Simulation summary

When neutral Sc_Y in N3Sc2Y (space group P-3m1) (supercell of 24 atoms) is calculated with PBEsol, the N(E) within ~0.4 eV of E_F is 0.040 states/eV per atom.
We ran RPBE on CGe3Si6Sn2 (space group Cm) (remark: doubtful) and found that its N(E) within ~0.4 eV of E_F is 0.115 states/eV per atom.
We ran PBEsol on O_N in BInNSb (space group R3m) (1/7 substitution) and found that its N(E) within ~0.4 eV of E_F is 0.161 states/eV per atom.
When Cd_Sn (5-fold site) in NaSn5 (space group P-42_1m) (5% Cd doping) is calculated with LDA (remark: doubtful), the N(E) within ~0.4 eV of E_F is 0.233 states/eV per atom.
When GePt2Si (space group Pmn2_1) is calculated with vdW-DF-cx, the N(E) within ~0.4 eV of E_F is 0.248 states/eV per atom.
We ran PBEsol on Ni substituting for Co in HfCo2 (space group Fd-3m) (1 in 16) and found that its N(E) within ~0.4 eV of E_F is 1.234 states/eV per atom, its spin polarization near E_F is -20.10 % and its largest single-site spin moment (m_max) is 0.469 μB.
When Si4Ge3C (space group R3m) (under +3% of biaxial strain in the (111) plane) is calculated with GFN1-xTB (tight binding), the N(E) within ~0.4 eV of E_F is 0.167 states/eV per atom.
We ran LDA on Cl substituting for Te in WTiS2Te2 (space group P-6m2) (12.5% Cl) and found that its N(E) within ~0.4 eV of E_F is 0.481 states/eV per atom, its net magnetic moment of the simulation cell (spin only) is 0.000 μB and its largest single-site spin moment (m_max) is 0.001 μB.
We ran LDA on W_Nb (next to 6 N) in CN2Nb2Ta (space group P3m1) (1/8 substitution) and found that its N(E) within ~0.4 eV of E_F is 0.308 states/eV per atom.
We ran PBE on Al_In (next to 1 As and 3 Sb) in AsGaInSb (space group P3m1) (1/8 substitution) and found that its N(E) within ~0.4 eV of E_F is 0.070 states/eV per atom.
When Zr_Ti in CNNbTi (space group R3m) (1/7 substitution) is calculated with r²SCAN, the N(E) within ~0.4 eV of E_F is 0.320 states/eV per atom.
We ran r²SCAN on P_N (next to 3 Hf and 3 Zr) in HfN3TiZr (space group P3m1) (8.33% P doping) and found that its N(E) within ~0.4 eV of E_F is 0.357 states/eV per atom.
When N_O (6-fold site) in EuO3Ti (space group I4/mcm) (16.7% N doping) is calculated with PBE, the N(E) within ~0.4 eV of E_F is 0.606 states/eV per atom, the spin polarization near E_F is 98.83 %, the net magnetic moment of the simulation cell (spin only) is 13 μB and the largest single-site spin moment (m_max) is 6.395 μB.
When a (11-20)-oriented NiAs-type AsTi surface (5.4 Å slab) is calculated with PBEsol, the N(E) within ~0.4 eV of E_F is 0.806 states/eV per atom.
We ran PBE on Co4Cu5Ni3 (space group Pmm2) and found that its N(E) within ~0.4 eV of E_F is 1.034 states/eV per atom, its spin polarization near E_F is -61.20 % and its largest single-site spin moment (m_max) is 1.742 μB.
We ran r²SCAN+D3(BJ)-ATM on neutral Tl_Pd (site 3 of 3) in D023 Pd3Tl (supercell of 32 atoms) and found that its N(E) within ~0.4 eV of E_F is 0.340 states/eV per atom.
We ran PBEsol on P_C (site 2 of 6) in C2NbSi (space group P3m1) (1/18 substitution) and found that its N(E) within ~0.4 eV of E_F is 0.384 states/eV per atom.
When Nb_V in MoPt2-type Ni2V (-0.5% equibiaxial strain parallel to (100), Nb doping level 20%) is calculated with PBEsol, the N(E) within ~0.4 eV of E_F is 0.848 states/eV per atom.
We ran PBE on Ni2Si (space group Fm-3m) (remark: doubtful) and found that its N(E) within ~0.4 eV of E_F is 0.551 states/eV per atom.
We ran PBEsol on neutral Al_Ru (8-fold site) in Al6NiRh2Ru3 (space group C2/m) (supercell of 24 atoms) and found that its N(E) within ~0.4 eV of E_F is 0.291 states/eV per atom.
We ran PBEsol on CSi7 (space group P-43m) and found that its N(E) within ~0.4 eV of E_F is 0.102 states/eV per atom.
When Sn_Zr (site 1 of 2) in HfN5Zr4 (space group R-3m) (25% Sn doping) is calculated with PBEsol, the N(E) within ~0.4 eV of E_F is 0.219 states/eV per atom.
When neutral Va_Nb in NbS2Se2W (space group P-6m2) (supercell of 24 atoms) is calculated with PBE+D3(BJ) (remark: doubtful), the N(E) within ~0.4 eV of E_F is 0.234 states/eV per atom.
We ran LAK on HfN2Ti (space group P4/mmm) and found that its N(E) within ~0.4 eV of E_F is 0.409 states/eV per atom.
We ran PBE on C2N3Ta2W3 (space group P3m1) and found that its N(E) within ~0.4 eV of E_F is 0.176 states/eV per atom.
When TiNbAlC (space group P-6m2) is calculated with r²SCAN, the N(E) within ~0.4 eV of E_F is 0.336 states/eV per atom.
We ran PBEsol on O_N in CHfNSc (space group R3m) (25% O doping) and found that its N(E) within ~0.4 eV of E_F is 0.120 states/eV per atom.
We ran r²SCAN on CoNi2Si6 (space group Immm) and found that its N(E) within ~0.4 eV of E_F is 0.140 states/eV per atom.
When Al8TaTi3 (space group Imm2) is calculated with PBEsol, the N(E) within ~0.4 eV of E_F is 0.467 states/eV per atom.
We ran revTPSS on AsB4N3 (space group Pmm2) and found that its N(E) within ~0.4 eV of E_F is 0.027 states/eV per atom.
We ran r²SCAN on a neutral Al vacancy in AlBNSb (space group P3m1) (36-atom cell) and found that its N(E) within ~0.4 eV of E_F is 0.092 states/eV per atom.
When CdO2Zn (space group P4/mmm) is calculated with PBE, the N(E) within ~0.4 eV of E_F is 0.043 states/eV per atom, the VRH shear modulus G is 49.62 GPa, the modulus of elasticity (Hill average) is 133.2 GPa, the ΔH_mix relative to CdO (Fm-3m) and ZnO (Fm-3m) is 101.7 meV/atom, the Hill-averaged Poisson ratio is 0.343 and the longitudinal acoustic velocity (polycrystalline average) is 5.375 km s⁻¹.